DFT results

Crystal & Symmetry & System & Theory & Result \\
\hline
NbMoCSi & R3m & - & MS2 & DOS within ~0.2 eV of E$_F$ 0.838 states/eV per atom; average Fermi velocity 3.555 10⁵ m/s \\
Pb$_4$MnS$_2$Te$_3$ & C2/m, #12 & +2% biaxial strain in the (001) plane & PBEsol & longest Mn bond length in the first coordination shell 3.132 Å; lattice strain Δd/d$_0$ of the (001) planes -1.010 % \\